First-principles data

When SrRuO<sub>4</sub>F in C2/m, monoclinic is calculated with DFT (r2SCAN), the Ru quadrupolar coupling constant C<sub>Q</sub> (absolute value) is 128 MHz, the max. NQR freq. (Ru) is 38.1 MHz, the main component V<sub>zz</sub> of the EFG tensor at F is 6.22 ×10²¹ V/m² and the η<sub>Q</sub>(F) is 0.38.
When Sr<sub>2</sub>Pd<sub>6</sub>BiP in Pmmn, orthorhombic is calculated with DFT (r2SCAN), the Bi quadrupolar coupling constant C<sub>Q</sub> (absolute value) is 321 MHz, the max. NQR freq. (Bi) is 50.1 MHz, the main component V<sub>zz</sub> of the EFG tensor at P is -2.62 ×10²¹ V/m² and the η<sub>Q</sub>(P) is 0.94.
When CaRu<sub>2</sub>Sb<sub>2</sub> in I4/mmm, tetragonal is calculated with DFT (r2SCAN), the Ru quadrupolar coupling constant C<sub>Q</sub> (absolute value) is 2.77 MHz, the max. NQR freq. (Ru) is 0.830 MHz, the main component V<sub>zz</sub> of the EFG tensor at Sb is 14.9 ×10²¹ V/m², the η<sub>Q</sub>(Sb) is 0.00, the Sb quadrupolar coupling constant C<sub>Q</sub> (absolute value) is 195 MHz and the max. NQR freq. (Sb) is 58.6 MHz.
We ran DFT (r2SCAN) on LiAl(PO4)(OH) in P-1 and found that its H quadrupolar coupling constant C<sub>Q</sub> (absolute value) is 0.254 MHz, its max. NQR freq. (H) is 0.195 MHz, its main component V<sub>zz</sub> of the EFG tensor at P is -0.88 ×10²¹ V/m² and its η<sub>Q</sub>(P) is 0.10.